At the HSE level, L1₂-ordered AgPt3 (uniaxially strained by +1% along [110]) shows a mean Fermi speed of 5.498 10⁵ m/s, a strain energy of 0.776 meV/atom and a uniaxial tensile stress (negative in compression) of 1.455 GPa.
At the GGA-PBEsol level, In2PtAg [P4/mmm] (remark: doubtful) shows a mean Fermi speed of 8.498 10⁵ m/s.
According to GGA-PBEsol, ZrMg [P-3m1, No. 164] (remark: doubtful) has a mean Fermi speed of 3.109 10⁵ m/s.
At the GGA-PBEsol level, ordered Ba0.5Sr0.5F [R-3m, No. 166] (ε_biax = +1.5% in the (0001) plane) (remark: doubtful) shows a mean Fermi speed of 2.573 10⁵ m/s.
At the r²SCAN level, AgCd [I41/amd, No. 141] (remark: doubtful) shows a mean Fermi speed of 13.45 10⁵ m/s.
At the HSE level, Al3Ni [Pmmm, No. 47] (remark: doubtful) shows a mean Fermi speed of 9.710 10⁵ m/s.
At the HSE level, Ni2LaGe [R-3m, No. 166] shows a mean Fermi speed of 5.493 10⁵ m/s.
At the MS1 level, InTi2Si [P4/mmm, No. 123] (remark: doubtful) shows a mean Fermi speed of 3.756 10⁵ m/s.